Calculated properties

4H-SiC, gallium-for-silicon substitution adjacent to a vanadium-for-silicon substitution, Si_h–Si_k site pair, M(q = -1) = 1 μ_B, M(q = -2) = 2 μ_B by HISS + one-dimensional multiphonon theory with HSE06 coupling (remark: the pair isn't bound at some charges; such values missed their lab check badly, and real capture can be far faster) → electron capture cross section by direct multiphonon emission at 300 K for the defect in charge state -1 2.2e-19 cm²
wurtzite GaN, arsenic-for-nitrogen substitution adjacent to the nitrogen self-interstitial, total spin moment of 1 μB in the +2 charge state and 0 μB in the +1 charge state by r2SCAN + one-dimensional multiphonon theory with HSE06 coupling (remark: it has rearranged away from the named sites; one charge is never the lowest (negative U); the pair isn't bound at some charges; other routes probably dominate; depends on where the coupling is taken; such values missed their lab check badly, and real capture can be far faster) → electron capture cross section by direct multiphonon emission at 300 K for the defect in charge state +2 2.8e-18 cm²